First-principles data

[PBEsol on HSE06 geometries] rutile GeO2 (space group P42/mnm), Zn on Ge's site, charge 0, spin 1, about Cs symmetry (remark: another electronic state than HSE06's): sum of Ge atomic spin populations = -0.04 electrons, sum of O atomic spin populations = 1.89 electrons, sum of Zn atomic spin populations = 0.16 electrons
[harmonic transition-state theory on r2SCAN+rVV10//rev-vdW-DF2] Al(CH3)* + H* → Al* + CH4* on Al/Ru-terminated RuAl(110) (remark: the same calculation in rev-vdW-DF2 missed its lab check on barriers; the slab's lower magnetic state isn't used): log10 of the forward rate constant in s⁻¹ at 200 °C, per site at unit coverages = -7.3, log10 of the forward rate constant in s⁻¹ at 300 °C, per site at unit coverages = -3.8, log10 of the forward rate constant in s⁻¹ at 400 °C, per site at unit coverages = -1.4, log10 kb (s⁻¹ per site, unit coverages) at 300 °C = 2.0
[PBEsol on HSE06 geometries] tetragonal TiSrO3, Au at the Ti position, charge 0, spin 1/2, about C1 symmetry, nucleus: O with 1 Ti at 1.87 Å, 1 Au at 2.14 Å and 3 Sr at 2.54 to 2.89 Å, 2.14 Å from the atom with the most spin (remark: this charge is never the stable one; some of the distortion may be the host's own): isotropic hyperfine interaction with the oxygen-17 nucleus = -96.0 MHz, anisotropic ¹⁷O hyperfine coupling constant b (A∥ = a + 2b) = -30.0 MHz, nuclear quadrupole coupling constant of ¹⁷O = -5.07 MHz, spin-up minus spin-down electron count in the atom's Voronoi cell = 0.193 electrons
[r2SCAN] AlAs (space group F-43m), [100] tensile test at a constant confining pressure of 4 GPa, other stresses relaxed, stress and strain measured from the hydrostatically compressed state (remark: past the first instability in r2SCAN): lowest normal-mode frequency of a small supercell at tensile strain ε = 27.5% (centre-of-mass translations omitted, negative for an unstable mode) = 1.59 THz, lowest normal-mode frequency of a small supercell at tensile strain ε = 30% (centre-of-mass translations omitted, negative for an unstable mode) = 1.39 THz